Compound; Space group; Functional; Result
K3YSb2O6; P-3m1; r²SCAN; "occupation n_3p per K atom 6.0; band center ε_3p − E_VBM of occupied K states -12.40 eV; occupation n_4d per Y atom 1.2; band center ε_4d − E_VBM of occupied Y states -2.63 eV; occupation n_5s per Sb atom 1.3; band center ε_5s − E_VBM of occupied Sb states -6.32 eV"
Li3BaFeN3 (lithium barium iron nitride); R-3; r²SCAN; "occupation n_5p per Ba atom 5.9; band center ε_5p − E_VBM of occupied Ba states -13.01 eV; occupation n_3d per Fe atom 6.2; band center ε_3d − E_VBM of occupied Fe states -3.00 eV; occupation n_2p per N atom 4.5; band center ε_2p − E_VBM of occupied N states -2.80 eV"